Computed values

gas-phase reaction TiCl3(NMe2) → TiCl2(NMe2) + Cl by PBE0-D3(BJ) => d_reactant(Ti-Cl), leaving ligand 2.204 angstrom, total WMBO to the leaving ligand 0.94, relaxed force constant of the dissociating bond 232 N/m, atoms-in-molecules (AIM) charge on the leaving ligand in the reactant -0.59 e, electronic bond dissociation energy without fragment relaxation 437 kJ mol⁻¹